Task: estimate the DFT-HSE06 result for Ga-vacancy defect near the interface of a pseudomorphically strained Al0.25Ga0.75N epilayer on GaN(0001) (1.6-Å depth in GaN relative to interface 2, (000-1) (N-polar) GaN face adjoining Al0.25Ga0.75N, bonded to 4 N atoms) (remark: one site in one model; this method missed its lab check).
Answer: isotropic N-14 hyperfine coupling of the atom with the most spin (charge state -1) 18.9 MHz

Q: What does DFT-HSE06 give for N on O's site with added H near the interface of amorphous Al2O3 on amorphous InGaZn4O7 (2.2 Å into the amorphous InGaZn4O7 from interface 1) (remark: one site in one model; the passivant doesn't stay bonded at the defect; this method missed its lab check)?
A: The isotropic N-14 hyperfine coupling of the atom with the most spin (charge state +4) is 19.3 MHz.

Task: estimate the DFT-HSE06 result for N_O + H near the interface of amorphous Al2O3 on amorphous InGa3Zn2O8 (0.2 angstroms inside the InGa3Zn2O8 (amorphous) from interface 1) (remark: one site in one model; the passivant doesn't stay bonded at the defect; its depth differs with its charge; this method missed its lab check).
Answer: isotropic N-14 hyperfine coupling of the atom with the most spin (charge state +1) 28.5 MHz

Task: estimate the DFT-HSE06 result for a Ga vacancy with added 3 H near the interface of Al2SiO5 on GaN(0001) (3.5 Å into the GaN from interface 1, the Ga face, (0001), of GaN against Al2SiO5) (remark: one site in one model; its depth differs with its charge; this method missed its lab check).
Answer: isotropic N-14 hyperfine coupling of the atom with the most spin (charge state +3) 30.0 MHz

Q: What does DFT-HSE06 give for O-site N near the a-HfO2/a-InGaZn4O7 interface (z = 0.7 Å into a-HfO2 (z = 0 at interface 2), bonding neighbors: 3 Hf) (remark: one site in one model; the defect moves or rebonds away from this site; its depth differs with its charge; this method missed its lab check)?
A: The isotropic N-14 hyperfine coupling of the atom with the most spin (charge state +4) is 41.0 MHz.

Q: What does DFT-HSE06 give for N_O + F near the interface of amorphous SiO2 on amorphous InGaZnO4 (6.5 angstroms inside the InGaZnO4 (amorphous) from interface 1) (remark: one site in one model; its depth differs with its charge; this method missed its lab check)?
A: The isotropic N-14 hyperfine coupling of the atom with the most spin (charge state +1) is 35.7 MHz.

Task: estimate the DFT-HSE06 result for a Si DB (3 C back-bonds) with N on the Si site, Al2O3/4H-SiC(0001) near-interface (d = 0.9 Å into 4H-SiC, interface 1: Al2O3/Si-face 4H-SiC(0001)) (remark: one site in one model; this method missed its lab check).
Answer: isotropic N-14 hyperfine coupling of the atom with the most spin (charge state -1) 55.2 MHz

Task: estimate the DFT-HSE06 result for V_O–N complex near the a-HfO2/a-InGa3Zn2O8 interface (0.2 angstroms inside the HfO2 (amorphous) from interface 1) (remark: one site in one model; this method missed its lab check).
Answer: isotropic N-14 hyperfine coupling of the atom with the most spin (charge state +4) 31.5 MHz

Q: What does DFT-HSE06 give for an Al vacancy near the interface of Al0.5Ga0.5N strained in-plane to the GaN(0001) lattice (interface 2: N-polar GaN(000-1) in contact with Al0.5Ga0.5N, site 3.5 Å into Al0.5Ga0.5N with 4 N neighbours) (remark: one site in one model; this method missed its lab check)?
A: The isotropic N-14 hyperfine coupling of the atom with the most spin (charge state -2) is 35.9 MHz.

Task: estimate the DFT-HSE06 result for a near-interface O_i at the GaN(0001)/HfO2 interface (0.5 Å into the GaN from interface 1, the Ga face, (0001), of GaN against HfO2, bonded to 4 Ga at charge +1, bonded to 1 Ga + 1 Hf + 1 N at charge 0) (remark: one site in one model; the defect moves or rebonds away from this site; its depth differs with its charge; this method missed its lab check).
Answer: isotropic N-14 hyperfine coupling of the atom with the most spin (charge state +1) 33.0 MHz